Calculated properties

With vdW-DF-cx, we obtain for the Ga3PAs2 (100) surface (C2) (5.9 Å thick film) an electron affinity of 4.72 eV.